| formula | space group | system | functional | remark | result |
|---|---|---|---|---|---|
| amorphous oxide of In and Zn in the atomic ratio 1:5 | - | Zn atom (bonded to 4 O; 2.76 Å from the defect) at interstitial H (charge +1; as a hydroxyl; nearest metals Zn at 2.4 Å, Zn at 2.4 Å, Zn at 2.4 Å, Zn at 2.5 Å and Zn at 2.5 Å) | r2SCAN | such values missed their lab check; a learned potential made the glass | nuclear quadrupole coupling constant C_Q of ⁶⁷Zn 26.9 MHz; EFG asymmetry parameter η 0.58 |
| α-PbO2 phase of TiO2 with 2 neodymium in place of titanium and 1 oxygen vacancy per 8 formula units | - | lowest in energy of the arrangements tried, cell shape and volume relaxed | r²SCAN+rVV10 | this method missed its lab check; the rutile cell is partly reconstructed; the α-PbO2-type cell is probably only metastable; the α-PbO2-type cell is partly reconstructed; these methods wrongly put other TiO2 phases below rutile; the α-PbO2-type cell's phonons weren't tested | ΔE vs. rutile -195.9 meV per formula unit |
| Pd/Pd(2 ML)/Ru(0001) (single adatom, pseudomorphic film) | - | - | r²SCAN+rVV10 | this method missed its lab check on metal adatoms; the added element's arrangement is assumed | adatom adsorption energy, E_ads = E(slab+atom) − E(slab) − E(atom) -3.205 eV |
| gaseous W(NtBu)(NMe2)2⁻ | - | doublet, anion of: (tert-butylimido)bis(dimethylamido)tungsten | ωB97X-D3(BJ) | - | smallest tungsten–nitrogen internuclear separation (central atom to ligand) 1.767 Å; longest W(center)–N(ligand) distance 2.013 Å; min ∠N-W-N 111 degrees; widest N–W–N angle 125 degrees |
| AlN | P6_3mc | ordered substitutional alloy with Si occupying 1/8 of the N sites, B4 parent lattice, cell formula Al8N7Si, cell symmetry P3m1, total charge 0, tensile axis [0001], uniaxial stress conditions | RPBE | - | Cauchy stress at 1% tensile strain 2.65 GPa; Cauchy stress at 2.5% tensile strain 6.57 GPa; Cauchy stress at 5% tensile strain 12.7 GPa; Cauchy stress at 7.5% tensile strain 18.0 GPa; Cauchy stress at 8.8% tensile strain 19.9 GPa; Cauchy stress at 10% tensile strain 21.1 GPa |
| cubic Co | Fm-3m | bound vacancy–carbon pair, spin-polarized, FM order | RPBE | not checked against measurements | log10 of the vacancy concentration per host atom required to trap 50% of the C at 100 °C -2.8; log10 of the vacancy concentration per host atom required to trap 50% of the C at 400 °C -1.9; log10 of the vacancy concentration per host atom required to trap 50% of the C at 800 °C -1.6 |
| gas-phase dissociative ionization e⁻ + GaCl2(OMe) → GaCl(OMe) + Cl⁺ + 2 e⁻ | - | - | ωB97M-V//ωB97X-D3(BJ) | not checked against measurements | thermochemical threshold at 0 K 17.18 eV |
| aniline adsorbed on amorphous Si2N2O with 1.7 NH2, 3.4 OH and 3.4 NH per nm² | - | 0.85 intact molecules per nm² | r²SCAN+rVV10 | one small patch, and a learned potential made the glass; the surface is metastable, as it has a lower form | substrate deformation energy E_def,sub 0.25 eV; adsorbate deformation energy 0.03 eV; adsorbate-slab interaction energy, excluding deformation energies -1.11 eV; nonlocal dispersion contribution to the adsorption energy -0.25 eV |
| otherwise H-terminated Si0.75Ge0.25(001)-(2×1) | - | reaction Si2H6(g) → SiH3* + SiH3* (dissociative adsorption) at the two atoms of one dimer (bare Si and bare Si), 2.41 nm² slab cell | transition-state theory on rev-vdW-DF2//r²SCAN+rVV10 | r2SCAN+rVV10 missed its lab check on barriers; one random arrangement of the alloy | log₁₀ of the first-order rate constant for reaction from the adsorbed state, in s⁻¹, at 800 °C 10.4; log₁₀ of the first-order rate constant for reaction from the adsorbed state, in s⁻¹, at 1000 °C 10.7 |
| anatase TiO2 | - | substitutional copper on the titanium site, charge 0, spin 3/2, about C2v symmetry, nucleus: Ti with 6 O at 1.88 to 1.98 Å, 3.75 Å from the atom with the most spin, mean of 2 alike | r²SCAN on HSE06 geometries | a lower, rearranged state exists | local spin population from Voronoi analysis 0.018 electrons |
| gas-phase reaction TaMe5 + H2S → TaMe4(SH) + CH4 | - | - | PBE0-D3(BJ) | - | absolute value of the TS imaginary frequency 470 cm-1; length of the S-H bond being cleaved at the first-order saddle point 1.479 Å; length of the Ta-C bond being cleaved at the first-order saddle point 2.332 Å; forming C-H bond length in the transition state 1.610 Å; forming Ta-S bond length in the transition state 2.722 Å |
| InGaZnO4 | P2/m | P on O's site, Ga and Zn ordered in rows, charge +1, C1 but nearly Cs symmetry, local vibrational mode: the only one, mainly a stretch of O-P | r2SCAN | the structure may be metastable in r2SCAN; may lie within the host's longitudinal optical band | squared amplitude of the normalised mass-weighted eigenvector on one O atom at a distance of 1.70 Å from the defect P 0.40; mode kinetic energy fraction on the defect P 0.17; fraction of the mode's kinetic energy on a nearby O atom 0.12 |